compound  symmetry  theory  calculated smallest direct band-gap energy E$_{g}$,dir [eV]  mass per unit volume [g/cm3]  signed distance to the hull of all other phases (positive above) [meV per atom]  expt.
BeAl$_{2}$O$_{4}$  Fd$\bar{3}$m  HSE06 hybrid DFT  8.70  3.72  55  BeAl2O4 (Pnma): band gap 9.0 eV (approximate value); BeAl2O4 (orthorhombic, Pnma): density 3.65 g/cm³ (298 K)